Formula; Symmetry; Functional; E_form [eV per atom]
Tl4SnTe3; I4/mcm, #140; r2SCAN meta-GGA; -0.34
PbGeO3; R-3, #148; r2SCAN meta-GGA; -1.65
KTmPt4; F-43m, #216; r2SCAN meta-GGA; -0.73
Lu3O2NSe; R3m, #160; r2SCAN meta-GGA; -2.88